When thermal ALD of CuAl2 on Al/Cu-terminated θ-CuAl2(101) from Cu(hfac)(vtms), then AlH3(N(CH3)3) (doses: 10 Pa for 2 s then 100 Pa for 10 s, with 5 s purges, hfac: hexafluoroacetylacetonate, vtms: vinyltrimethylsilane, SiC5H12) is calculated with a mean-field microkinetic model on optB88-vdW//rev-vdW-DF2 (worse than guessing on published processes) (remark: this model missed its lab check; the precursor already loosens a ligand as it lands; the model has no sink for the precursor's carbon, so any that stays limits growth; some by-products' volatility is assumed; saturation is unsure, as dense layers rebuild the surface; the cycles deposit an excess of the co-reactant's metal, with solid Al2O3 favoured; the co-reactant alone keeps depositing its own metal), the net number of Al atoms deposited per unit area per cycle at 200 °C is 3300 atoms/nm², the net number of Cu atoms deposited per unit area per cycle at 200 °C is 0.00 atoms/nm², the net number of Al atoms deposited per unit area per cycle at 400 °C is 1.2e+06 atoms/nm² and the net number of Cu atoms deposited per unit area per cycle at 400 °C is 0.00 atoms/nm².
We ran a mean-field microkinetic model on optB88-vdW//rev-vdW-DF2 (worse than guessing on published processes) on an AB-type thermal ALD process for Ni₂Al₃ on Al-terminated Ni₂Al₃(101̄1) (A = Ni(tmeda)Cl₂, B = AlH(CH₃)₂) (doses: 10 Pa for 2 s then 100 Pa for 10 s, with 5 s purges, tmeda: tetramethylethylenediamine) (remark: this model missed its lab check; the precursor already loosens a ligand as it lands; the model has no sink for the precursor's carbon, so any that stays limits growth; no growth of Ni2Al3, with solid C favoured; that may be false, as this functional puts deposition too far uphill; the co-reactant alone keeps depositing its own metal; a gap in growth may be false, as a full layer can jam in the model) and found that its net number of Al atoms deposited per unit area per cycle at 100 °C is 0.0055 atoms/nm² and its net number of Ni atoms deposited per unit area per cycle at 100 °C is 0.00 atoms/nm².
When thermal ALD of CuAl on Al/Cu-terminated η2-CuAl(001) (axes b < c < a) from Cu(hfac)(vtms), then Al(C2H5)3 (doses: 10 Pa for 2 s then 100 Pa for 10 s, with 5 s purges, hfac: hexafluoroacetylacetonate, vtms: vinyltrimethylsilane, SiC5H12) is calculated with a mean-field microkinetic model on r2SCAN+rVV10//rev-vdW-DF2 (worse than guessing on published processes) (remark: this model missed its lab check; the precursor already loosens a ligand as it lands; the model has no sink for the precursor's carbon, so any that stays limits growth; saturation is unsure, as dense layers rebuild the surface; no growth of CuAl, with solid Al2O3 favoured; that may be false, as this functional puts deposition too far uphill), the net number of Al atoms deposited per unit area per cycle at 100 °C is 0.00 atoms/nm² and the net number of Cu atoms deposited per unit area per cycle at 100 °C is 0.00 atoms/nm².